Calculated properties

pristine (111) facet of Cu, ordered monolayer of the thiol C11H25NS (R-SH → RS* + ½ H2, R = 11-aminoundecyl), coverage 3.64 molecules nm⁻², 1 per surface cell
functional: rev-vdW-DF2
remark: not checked against measurements; without the metal adatoms that real thiolates bind
per-molecule reaction energy ΔE_r (from the uncoated surface and gaseous reactant, ΔE_r < 0 favorable): -2.09 eV
reaction energy per unit area relative to the uncoated surface and gas-phase molecules (negative = favorable): -7.6 eV/nm²

bare α-Al2O3(0001), ordered monolayer of the thiol C2H6S (R-SH → RS* + H*, R = ethyl, H* on a surface anion), 2.56 molecules per nm², 1 per cell
functional: r²SCAN+rVV10 on rev-vdW-DF2 geometries
remark: not checked against measurements
per-molecule reaction energy ΔE_r (from the uncoated surface and gaseous reactant, ΔE_r < 0 favorable): -1.68 eV

pristine (110) facet of W, ordered monolayer of the phosphonic acid C8H19O3P (R-PO(OH)2 → RPO3* + H2, R = octyl), coverage 4.72 molecules nm⁻², 1 per surface cell
functional: rev-vdW-DF2
remark: not checked against measurements
per-molecule reaction energy ΔE_r (from the uncoated surface and gaseous reactant, ΔE_r < 0 favorable): -4.00 eV
reaction energy per unit area relative to the uncoated surface and gas-phase molecules (negative = favorable): -18.9 eV/nm²
work function Φ of the uncoated substrate: 5.07 eV

adsorbate-free monoclinic HfO2(001) surface, ordered monolayer of the phosphonic acid C18H39O3P (R-PO(OH)2 → RPO3H* + H*, R = octadecyl, H* on a surface anion), coverage 2.53 molecules nm⁻², 2 per surface cell
functional: r²SCAN+rVV10 on rev-vdW-DF2 geometries
remark: not checked against measurements; protons moved, so the layer isn't quite the equation's product; includes a rearrangement of the surface
per-molecule reaction energy ΔE_r (from the uncoated surface and gaseous reactant, ΔE_r < 0 favorable): -5.56 eV

bare anatase TiO2(101), ordered monolayer of the phosphonic acid C8H19O3P (R-PO(OH)2 → RPO3H* + H*, R = octyl, H* on a surface anion), 3.45 molecules per nm², 2 per cell
functional: BEEF-vdW on rev-vdW-DF2 geometries
remark: not checked against measurements
per-molecule reaction energy ΔE_r (from the uncoated surface and gaseous reactant, ΔE_r < 0 favorable): -2.16 eV

pristine (110) facet of Mo, ordered monolayer of the thiol C12H23F3S (R-SH → RS* + ½ H2, R = 12,12,12-trifluorododecyl), coverage 3.58 molecules nm⁻², 1 per surface cell
functional: BEEF-vdW on rev-vdW-DF2 geometries
remark: not checked against measurements
per-molecule reaction energy ΔE_r (from the uncoated surface and gaseous reactant, ΔE_r < 0 favorable): -3.07 eV
work function Φ of the uncoated substrate: 4.79 eV

pristine (0001) facet of Ru, ordered monolayer of the phosphonic acid C11H25O3P (R-PO(OH)2 → RPO3H* + ½ H2, R = undecyl), coverage 4.54 molecules nm⁻², 2 per surface cell
functional: r²SCAN+rVV10 on rev-vdW-DF2 geometries
remark: not checked against measurements
per-molecule reaction energy ΔE_r (from the uncoated surface and gaseous reactant, ΔE_r < 0 favorable): -3.28 eV
work function Φ of the uncoated substrate: 5.16 eV

pristine (0001) facet of Co, ordered monolayer of the phosphonic acid C4H11O3P (R-PO(OH)2 → RPO3H* + ½ H2, R = butyl), coverage 4.76 molecules nm⁻², 1 per surface cell
functional: rev-vdW-DF2
remark: not checked against measurements
per-molecule reaction energy ΔE_r (from the uncoated surface and gaseous reactant, ΔE_r < 0 favorable): -2.00 eV
reaction energy per unit area relative to the uncoated surface and gas-phase molecules (negative = favorable): -9.5 eV/nm²
work function Φ of the uncoated substrate: 5.23 eV